Simulation summary

At the Boltzmann equation in r2SCAN+U level, Sr4Cu2O7 [P21/c, monoclinic] shows a proportion of κ_lat due to intermode phonon tunnelling at 300 K (Boltzmann transport, r²SCAN+U) of 10.40 %, a r2SCAN+U Boltzmann-transport phonon thermal conductivity anisotropy factor (highest/lowest direction) at T = 300 K of 1.34, a smallest principal value of the lattice thermal conductivity tensor at 300 K from the Boltzmann transport equation with r²SCAN+U of 3.31 W/m·K, an average frequency-normalised phonon broadening at 300 K from r2SCAN+U Boltzmann transport calculations of 2.88 % and a mean phonon thermal conductivity κ_ph at 300 K calculated using r2SCAN with a Hubbard U correction of 3.77 W/m·K.
According to Boltzmann equation in r2SCAN+U, NiTeO4 [P21/c, monoclinic] has a proportion of κ_lat due to intermode phonon tunnelling at 300 K (Boltzmann transport, r²SCAN+U) of 1.14 % and an average frequency-normalised phonon broadening at 300 K from r2SCAN+U Boltzmann transport calculations of 0.91 %.
At the Boltzmann equation in r2SCAN+U level, fingerite (Cu11V6O26) shows a proportion of κ_lat due to intermode phonon tunnelling at 300 K (Boltzmann transport, r²SCAN+U) of 33.45 % and an average frequency-normalised phonon broadening at 300 K from r2SCAN+U Boltzmann transport calculations of 3.92 %.
According to Boltzmann equation in r2SCAN+U, Mg2NiTa2O8 [C2/c, monoclinic] has a proportion of κ_lat due to intermode phonon tunnelling at 300 K (Boltzmann transport, r²SCAN+U) of 10.00 % and an average frequency-normalised phonon broadening at 300 K from r2SCAN+U Boltzmann transport calculations of 1.60 %.